Calculated properties

With LDA, we obtain for substitutional lead on the bismuth site (Pb$_{\mathrm{Bi}}$) in a sheet of SiBiTe$_3$ (substitution level 1/6) a work function of 5.42 eV.

With PET-OMat-S (machine-learned potential), we obtain for a neutral molybdenum-on-hafnium antisite (Mo$_{\mathrm{Hf}}$) in HfMoN$_2$ [P$\bar{6}$m2] (pure-element reservoirs, 32-atom supercell) a defect formation enthalpy ΔH$_f$ of 2.77 eV.

With MACE-MPA-0 (machine-learned potential), we obtain for Ba$_3$In$_2$BiSb$_3$ [Cm] a heat of formation of -0.72 eV/atom.

With HSEsol, we obtain for BiInSb$_2$Se$_6$ [Cm] a calculated smallest valence-to-conduction band gap at the same k-point of 1.175 eV and a hole conductivity effective mass (directional harmonic mean) of 0.690 mₑ.

Calculations on a neutral missing scandium atom (V$_{\mathrm{Sc}}$) (site 1 of 4) in ordered Sc$_{0.625}$In$_{0.25}$Al$_{0.125}$N [C222] (48 atoms/cell) with r²SCAN (remark: doubtful: the moment doesn't fit the electron count, so bands are partly filled on this k-mesh) yield a total magnetization of the cell of 1.692 μ_B and a largest on-site spin moment of 0.234 μ_B.

With HSE06, we obtain for TiCo$_6$Si$_6$ [P$\bar{3}$1m] a N(E) within ~0.4 eV of E$_F$ of 0.226 states/eV per atom, a spin polarization near E$_F$ of -5.38 % and a largest on-site spin moment of 0.670 μ_B.

Calculations on ordered Sb$_2$Se$_2$Te$_{0.5}$S$_{0.5}$ [C2/m] with BEEF-vdW yield a bulk modulus of 16 GPa.

Calculations on Pb$_3$S$_2$Te(0 1 0) surface [C2/c] (19.5-Å-thick slab) with MACE-MPA-0 (machine-learned potential) yield an E$_{surf}$ of 0.18 J m-2.

With LDA, we obtain for ordered In$_{0.25}$Ga$_{0.75}$P$_{0.5}$As$_{0.5}$ [R3m] a calculated E$_{LUMO}$ − E$_{HOMO}$ of 0.071 eV.

Calculations on Ta substituting for Sr in SrRh2B2 [Fddd] (1 in 8) with r²SCAN yield a unit-cell parameter a of 6.091 angstrom, a cell length b of 9.304 angstrom, a lattice parameter c of 10.44 angstrom, a mean distance between the dopant and its 24 nearest neighbours of 3.321 angstrom and a change in average atomic volume of -1.911 %.

Calculations on FeNi$_6$(10$\bar{1}$1) surface [R$\bar{3}$] (4.1-Å-thick slab) with HSE06 (remark: doubtful: it includes the strain energy of another functional's geometry) yield an E$_{surf}$ of 2.01 J m-2.

Calculations on ordered Ga$_2$Si$_{0.5}$Ge$_{0.5}$Se [I$\bar{4}$] with HSE06 yield a calculated electronic band gap of 1.47 eV.